Computed values

## monoclinic MgAgAlSe3 in Cm, 57% unlike-species pairs, Cm ordering
BEEF-vdW results
remark: doubtful: it includes the strain energy of another functional's geometry
energy relative to the Cm ordering with 71% unlike pairs: 65.29 meV per atom